DFT results

With r2SCAN meta-GGA, we obtain for trigonal IrCrGdO6 [#163] a T_MF of 574 K, a Curie–Weiss temperature of -167 K, a spin-wave bandwidth of 125 meV, a magnon stiffness of 89 meV Å² and an exchange stiffness parameter of 2.3 pJ/m.
Calculations on tetragonal Pt4Pd4Hf [#139] with r2SCAN meta-GGA yield a V_zz at the Pt nucleus of -4.81 ×10²¹ V/m² and a platinum electric field gradient (EFG) asymmetry parameter of 0.71.
Calculations on hexagonal ZnKP [#194] with r2SCAN meta-GGA yield a hole-polaron mass m_pol of 0.52 m0.
Calculations on orthorhombic CuGdCaSe2S [#63] with r2SCAN with spin–orbit coupling yield a Gd orbital moment for magnetization along the a axis of 0.022 μB and a m_orb(Gd) for M ∥ b of 0.022 μB.
With r2SCAN+rVV10, we obtain for triclinic Ag2BaGeSeS3 [#1] a S a-axis RMS displacement at 298 K of 0.110 Å, an rms displacement of S along the b axis at 298 K of 0.115 Å and a u_rms of S along c at 298 K of 0.113 Å.
With r2SCAN meta-GGA, we obtain for Ni2PtGe [Cmcm] a germanium electric field gradient (EFG) asymmetry parameter of 0.39.
Calculations on a Cu-on-Hg antisite in tetragonal HgCu2O4 [#88] (chemical potentials set by the host's decomposition products) with r2SCAN with HSE06 band edges yield a formation energy with the Fermi level at midgap of 1.23 eV.
With r2SCAN meta-GGA, we obtain for the 193Ir Mössbauer parameters of orthorhombic PtIr2Mg3Y2La [#38] a QS(Ir) of 3.00 mm/s, a V_zz at the Ir nucleus of 17.2 ×10²¹ V/m² and an iridium electric field gradient (EFG) asymmetry parameter of 0.92.
Calculations on Cr on Zn's site in ZnInGaO4 [R3m] (in the growth that favours it most) with r2SCAN with HSE06 band edges yield a formation energy (charge +3, Fermi level at VBM) of -4.79 eV, a formation energy (charge +2, Fermi level at VBM) of -4.07 eV and a formation energy (charge +1, Fermi level at VBM) of -1.76 eV.
Calculations on holes in Bi3InSe6 [R3m] with HSE06 with spin–orbit coupling yield a maximum PF/τ at room temperature of 5.6 ×10¹⁰ W/(m K² s), a maximum PF/τ at 600 K of 15 ×10¹⁰ W/(m K² s) and a maximum PF/τ at 900 K of 28 ×10¹⁰ W/(m K² s).
Calculations on the 193Ir Mössbauer spectrum of IrN2 [P21/c] with r2SCAN meta-GGA yield a QS(Ir) of -4.58 mm/s, a V_zz at the Ir nucleus of -27.8 ×10²¹ V/m² and an iridium electric field gradient (EFG) asymmetry parameter of 0.66.
With r2SCAN meta-GGA, we obtain for orthorhombic ZnPtIr2Mg2Y3 [#38] a size of the Ir NMR quadrupolar coupling C_Q of 353 MHz, a maximum iridium nuclear quadrupole resonance (NQR) frequency of 183 MHz, a V_zz at the Pt nucleus of -12.5 ×10²¹ V/m² and a platinum electric field gradient (EFG) asymmetry parameter of 0.20.
With r2SCAN with HSE06 band edges, we obtain for a La-for-Ba substitution in monoclinic Sn3Ba2O8 [#12] (at the defect's most favorable μ limit) (remark: further charges may be stable) a formation energy with the Fermi level at midgap of -0.66 eV.
Calculations on a Ba-on-Zn antisite in monoclinic ZnBa2O3 [#15] (at the defect's most favorable μ limit) with r2SCAN with HSE06 band edges (remark: further charges may be stable) yield a formation energy with the Fermi level at midgap of 2.35 eV.
With HSE06 with spin–orbit coupling, we obtain for Ca4N2S [Cmcm] a S (undoped, 900 K) of -593 μV/K.
Calculations on tetragonal Al7AuSr2 [#99] with r2SCAN meta-GGA yield a V_zz at the Au nucleus of -15.3 ×10²¹ V/m², a gold electric field gradient (EFG) asymmetry parameter of 0.00, a size of the Au NMR quadrupolar coupling C_Q of 202 MHz and a maximum gold nuclear quadrupole resonance (NQR) frequency of 101 MHz.